Simulation summary

Q: What does r²SCAN give for Hfᵢ in m-HfO₂ (spin-polarized, total moment 0 μB at charge state 0 and 1 μB at charge state -1) (remark: one vibration describes it poorly; such values missed their lab check)?
A: The Huang–Rhys factor S for relaxation in charge state 0 from the geometry of charge state -1 is 44, the effective mode energy in charge state 0, one-dimensional 0/-1 configuration coordinate is 9 meV and the effective mode energy in charge state -1, one-dimensional 0/-1 configuration coordinate is 15 meV.

Task: estimate the HSE06 result for V_Si in α-quartz O₂Si (net magnetization 0 μB (q = 0), 1 μB (q = -1), metastable geometry for q = -1) (remark: a lower electronic state was found; one charge is never the lowest (negative U); one vibration describes it poorly; from an extrapolated curve; such values missed their lab check).
Answer: Huang–Rhys factor S for relaxation in charge state -1 from the geometry of charge state 0 200